Calculated properties

N2O adsorbed on β-Si3N4(0001) with 6.0 F and 6.0 NH per nm², coverage 0.67 per nm², intact by rev-vdW-DF2//r2SCAN+rVV10 (remark: not checked against measurements) => binding energy to the surface (negative if bound) -0.20 eV
SiMe3Cl adsorbed on fluorinated bixbyite Y2O3(111), with 3.1 bridging F per nm², coverage 0.52 per nm², intact by HSE06-D3//r2SCAN+rVV10 (remark: not checked against measurements; at best metastable, as a reacted form is lower in r2SCAN+rVV10) => binding energy to the surface (negative if bound) -1.14 eV
C2H2 adsorbed on bare Mo(110), coverage 0.89 per nm², intact by rev-vdW-DF2 (remark: the same calculation in r2SCAN+rVV10 missed its lab check) => binding energy to the surface (negative if bound) -4.14 eV
Si-terminated C49-TiSi$_{2}$(021) slab (cell edges a < c < b) with adsorbed SiH$_{3}$Br by r2SCAN+rVV10//rev-vdW-DF2 (remark: the same calculation in rev-vdW-DF2 missed its lab check; some starts fell apart, so it may be short-lived) => ΔE$_{ads}$ (negative for stable adsorption) -0.32 eV, E$_{f}$ [SiH$_{4}$(g)/HBr(g)/H$_{2}$(g) reference] -1.10 eV
GeH$_{4}$ adsorbate on a clean bixbyite In$_{2}$O$_{3}$(111) slab, coverage 0.56 per nm², intact by RPBE-D3//r2SCAN+rVV10 (remark: not checked against measurements; at best metastable, as a reacted form is lower in r2SCAN+rVV10) => binding energy to the surface (negative if bound) -0.27 eV
H$_{2}$O adsorbed on the clean p(2×2) Si$_{0.5}$Ge$_{0.5}$(100) surface with buckled dimers, coverage 0.82 per nm², intact by HSE06-D3//r2SCAN+rVV10 (remark: the same calculation in r2SCAN+rVV10 missed its lab check; one random arrangement of the alloy) => binding energy to the surface (negative if bound) -0.82 eV
GaMe3 adsorbed on hydroxylated monoclinic HfO2(-111), with 2.3 terminal OH and 2.3 bridging OH per nm², coverage 0.76 per nm², intact by rev-vdW-DF2//r2SCAN+rVV10 (remark: not checked against measurements) => binding energy to the surface (negative if bound) -0.99 eV
SiH$_{3}$ adsorbed on hydroxylated α-Al$_{2}$O$_{3}$(0001) with 15.3 × 10¹⁴ bridging OH per cm², coverage 0.73 per nm², intact by HSE06-D3//r2SCAN+rVV10 (remark: not checked against measurements) => binding energy to the surface (negative if bound) -0.39 eV
amorphous InGaZnO$_{4}$ bearing 6.9 OH per nm², with adsorbed W(CO)$_{6}$, coverage 0.86 per nm², intact by rev-vdW-DF2//r2SCAN+rVV10 (remark: not checked against measurements; one small patch, and a learned potential made the glass; the surface is metastable, as it has a lower form) => binding energy to the surface (negative if bound) -0.58 eV
Co(Me-amd)2 adsorbed on Co/Si-terminated CoSi(100), Me-amd: N,N'-dimethylacetamidinate by r2SCAN+rVV10//rev-vdW-DF2 (remark: the same calculation in rev-vdW-DF2 missed its lab check; the energy of spin polarization is rev-vdW-DF2's; may be bound too weakly, as this method favours another spin; the slab's lower magnetic state isn't used) => ΔE$_{ads}$ (negative for stable adsorption) -4.98 eV
SiH2(NMe2)2 adsorbed on bare Ru(0001), coverage 0.99 per nm², intact by r2SCAN+rVV10 (remark: this method missed its lab check; at best metastable, as a reacted form is lower in r2SCAN+rVV10) => binding energy to the surface (negative if bound) -1.18 eV
Si(100)-(2×1) with one F on each dimer atom and adsorbed SF$_{6}$, coverage 0.85 per nm², intact by RPBE-D3//r2SCAN+rVV10 (remark: not checked against measurements; at best metastable, as a reacted form is lower in r2SCAN+rVV10) => binding energy to the surface (negative if bound) -0.13 eV
Cu(111) with adsorbed H$_{2}$O by RPBE//rev-vdW-DF2 (remark: the same calculation in rev-vdW-DF2 missed its lab check) => ΔE$_{ads}$ (negative for stable adsorption) 0.04 eV
CH$_{4}$ adsorbed on an α-cristobalite SiO$_{2}$(101) slab carrying 4.9 Si-CH$_{3}$ per nm², coverage 0.61 per nm², intact by ωB97M-V//r2SCAN+rVV10 (remark: not checked against measurements) => binding energy to the surface (negative if bound) -0.15 eV
iPrOH adsorbed on bare CoSi2(111), ending in a Si-Co-Si trilayer, coverage 0.91 per nm², intact by vdW-DF2 (remark: not checked against measurements) => binding energy to the surface (negative if bound) -0.42 eV
atomic chlorine adsorbed on nickel (111) by optB88-vdW//rev-vdW-DF2 (remark: the same calculation in rev-vdW-DF2 missed its lab check) => ΔE$_{ads}$ (negative for stable adsorption) -3.60 eV, formation energy ΔE$_{f}$ with respect to gaseous HCl and H$_{2}$ -1.40 eV
adsorbed CH$_{4}$ on bare Co(0001), coverage 1.19 per nm², intact by r2SCAN+rVV10 (remark: this method missed its lab check) => binding energy to the surface (negative if bound) -0.16 eV
C$_{2}$H$_{4}$ on I-precovered Ir(111) (3.9 I/nm²), 1.03 nm² cell by r2SCAN+rVV10//rev-vdW-DF2 (remark: the same calculation in rev-vdW-DF2 missed its lab check on clean surfaces) => ΔE$_{ads}$ (negative for stable adsorption) -1.44 eV, adsorption energy penalty vs. the clean surface (positive = weaker binding) 0.16 eV
Cu(acac)2 adsorbed on Al-terminated θ-CuAl2(001), acac: acetylacetonate by rev-vdW-DF2 (remark: this method missed its lab check; a bond is so stretched that an adsorbate may be little more than its pieces) => ΔE$_{ads}$ (negative for stable adsorption) -4.42 eV, E$_{form}$ using solid Cu and CH$_{4}$, H$_{2}$O and H$_{2}$ gases as references 7.44 eV
H$_{2}$O$_{2}$ on bare beta-Ga$_{2}$O$_{3}$(010), coverage 0.73 per nm², intact by HSE06-D3//r2SCAN+rVV10 (remark: the surface is metastable, as it has a lower form; at best metastable, as a reacted form is lower in r2SCAN+rVV10) => binding energy to the surface (negative if bound) -2.15 eV
HCl(ads) on IrSi(011) (b < a < c setting) with outermost Si layer by r2SCAN+rVV10//rev-vdW-DF2 (remark: the same calculation in rev-vdW-DF2 missed its lab check) => ΔE$_{ads}$ (negative for stable adsorption) -0.39 eV
Pt(111) with adsorbed CH$_{2}$NH by r2SCAN+rVV10//rev-vdW-DF2 (remark: the same calculation in rev-vdW-DF2 missed its lab check) => ΔE$_{ads}$ (negative for stable adsorption) -1.91 eV, E$_{f}$ [CH$_{4}$(g)/NH$_{3}$(g)/H$_{2}$(g) reference] 0.77 eV
BCl3 adsorbed on AlN(0001), with NH2 on three in four of the top Al atoms and NH3 on the rest, coverage 1.00 per nm², intact by RPBE-D3//r2SCAN+rVV10 (remark: not checked against measurements; the slab has an unscreened polarization field) => binding energy to the surface (negative if bound) -0.83 eV
H2O adsorbed on bare MgO(100), coverage 0.71 per nm², intact by rev-vdW-DF2//r2SCAN+rVV10 => binding energy to the surface (negative if bound) -0.53 eV